First-principles data

DFT (r2SCAN) run on InGaZnO4 in the amorphous phase, O atom (of a hydroxyl; neighbours Ga at 1.90 Å (which has 4 O), In at 2.17 Å (5 O); H at 0.981 Å; 0.98 Å from the defect) at interstitial H (charge +1; as a hydroxyl; nearest metals Ga at 2.5 Å, Ga at 2.6 Å, In at 2.6 Å, Ga at 2.9 Å and Zn at 3.1 Å) (remark: such values missed their lab check; a learned potential made the glass) finished: nuclear quadrupole coupling constant C_Q of ¹⁷O = 7.81 MHz, η_Q = 0.53